Simulation summary

When holes in CaYCuTe3 (P21/m) is calculated with HSE06 + SOC, the highest power factor normalised by the relaxation time at room temperature with a Seebeck coefficient of magnitude no less than 100 microvolts per K is 6.3 ×10¹⁰ W/(m K² s).

We ran r²SCAN + SOC on free carriers (electrons) in Na₃BeAlSi₂O₈ (P2₁2₁2, no. 18) and found that its maximum PF/τ at room temperature is 2.9 ×10¹⁰ W/(m K² s), its maximum PF/τ at 600 K is 8.2 ×10¹⁰ W/(m K² s) and its maximum PF/τ at 900 K is 15 ×10¹⁰ W/(m K² s).

We ran r²SCAN+U on MgFeCrO₄ (Imma, no. 74) and found that its rms displacement u_rms of Mg along [100] at T = 298 K is 0.070 angstrom, its r.m.s. amplitude of vibration of magnesium parallel to the b axis at 298 K is 0.069 angstrom, its r.m.s. amplitude of thermal vibration of Mg along the c-axis at T = 298 K is 0.070 angstrom, its rms displacement u_rms of Fe along [100] at T = 298 K is 0.062 angstrom, its r.m.s. amplitude of vibration of iron parallel to the b axis at 298 K is 0.070 angstrom and its r.m.s. amplitude of thermal vibration of Fe along the c-axis at T = 298 K is 0.066 angstrom.

When BaAu₂GeSe₂S₂ (C2, no. 5) is calculated with hybrid DFT (HSE06), the ε∞ is 6.33, the index of refraction is 2.52, the n_max − n_min is 0.274, the sub-gap reflectivity R is 0.186 and the clamped-ion polarisability is 31.8 Å³ per formula unit.